Task: estimate the DFT-PBEsol result for the (010) surface of CaHOF (Pmn21) (11.1 Å film).
Answer: ionization potential 6.65 eV

Q: What does BEEF-vdW give for a two-dimensional crystal of InGa5Te4S2 (No. 8) (number of layers: 2) (remark: doubtful)?
A: The ionization potential is 5.54 eV.

Q: What does hybrid DFT (HSE06) give for the (100) surface of AgCuIn2S4 (I-42m) (5.6 Å film)?
A: The ionization potential is 6.69 eV.

Q: What does DFT (r2SCAN) give for Li9BiSb2(001) surface (No. 71) (slab thickness = 20.8 Å)?
A: The ionization potential is 3.90 eV.

Q: What does SCAN+rVV10 give for the (0001) surface of AcAt3 (P63/m) (4.9 Å film)?
A: The ionization potential is 6.67 eV.

Q: What does DFT (r2SCAN) give for a neutral At vacancy (VAt) in a sheet of LaOAt (24-site supercell) (remark: doubtful)?
A: The ionization potential is 3.47 eV.

Q: What does HSE06+D3(BJ) give for a two-dimensional crystal of ordered GaSe0.5S0.5 (No. 6) (1 ML)?
A: The ionization potential is 6.53 eV.

Task: estimate the DFT (r2SCAN) result for RbSbS2(001) surface (No. 2) (slab thickness = 11.5 Å).
Answer: ionization potential 4.79 eV